Calculated properties

LDA predicts that the (11-20) surface of TiTaNbC3 (P3m1) (9.3 Å film) has a work function of 4.17 eV.
PBE gives a MnCo(11-20) slab (P-6m2, hexagonal) (film 8.5 angstroms in thickness) (remark: doubtful) a work function of 4.38 eV.
PBE predicts that an YInN2(110) slab (P4/mmm, tetragonal) (film 4.8 angstroms in thickness) has a work function of 3.61 eV.
PBE gives a TaCu(10-10) slab (R-3m, rhombohedral) (film 4.0 angstroms in thickness) a work function of 4.15 eV.
PBE gives an ordered NbAs0.5P0.5(010) slab (Imm2, orthorhombic) (film 6.8 angstroms in thickness) a work function of 4.68 eV.
optB88-vdW gives a L12 LaPd3(111) slab (Pm-3m, cubic) (film 9.6 angstroms in thickness) a work function of 3.73 eV.
PBE gives a Li2CdSnGe2(11-20) slab (R3m, rhombohedral) (film 8.9 angstroms in thickness) a work function of 3.93 eV.
PBE gives the (001) surface of FeGa3 (P42/mnm) (13.1 Å film) (remark: doubtful) a work function of 4.45 eV.
LDA predicts that a 2D sheet of Mg2SiSe6S (R3, rhombohedral) (thickness of 3 layers) (remark: doubtful) has a work function of 5.35 eV.
PBEsol predicts that Te_Sc^{×} in a sheet of ScGeSbTe4 (28 atoms/cell) has a work function of 4.99 eV.
RPBE gives a TaNbAsP(010) slab (Pc, monoclinic) (film 4.8 angstroms in thickness) a work function of 4.34 eV.
LDA gives the (110) surface of Fe2CoNi (P4/mmm) (6.8 Å film) a work function of 5.13 eV.
PBEsol predicts that a NiAs-type chromium monotelluride(11-20) slab (P6_3/mmc, hexagonal) (film 8.1 angstroms in thickness) has a work function of 4.30 eV.
WC predicts that a Sc3Cd(0001) slab (P6_3/mmc, hexagonal) (film 13.0 angstroms in thickness) has a work function of 3.72 eV.
Measurements on VO2 (P21/c) find a work function of 4.81 eV. LDA gives a rutile vanadium dioxide(001) slab (film 5.4 angstroms in thickness) a work function of 5.33 eV.
PBE predicts that a Nb3V2N5(010) slab (Amm2, orthorhombic) (film 21.4 angstroms in thickness) has a work function of 3.89 eV.
LDA gives a (110) film of YCu (about 7 Å thick, with Zr for the outermost Y) (remark: doubtful) a work function of 4.05 eV.
PBE predicts that a MnCo3(110) slab (Pmmm, orthorhombic) (film 6.1 angstroms in thickness) has a work function of 4.73 eV.
LDA gives a 2D sheet of SnSi2C3 (Imm2, orthorhombic) (thickness of 2 layers) (remark: doubtful) a work function of 5.10 eV.
When CuO (tenorite, C2/c) is measured, the work function is 5.3 eV. LDA gives the (10-10) surface of CuO (P63mc) (8.1 Å film) a work function of 6.08 eV.
PBE gives a PtZnSn2(11-20) slab (P-3m1, trigonal) (film 8.8 angstroms in thickness) a work function of 4.39 eV.
r2SCAN+D3(BJ) predicts that a 2D sheet of SnSTe has a work function of 5.30 eV.
PBE+D3(BJ) gives a 2D sheet of TiZrNTe2 (R3m, rhombohedral) (1L) (remark: doubtful) a work function of 4.38 eV.
PBEsol predicts that a 2D sheet of SnGe2Bi3Sb3Se12 has a work function of 5.57 eV.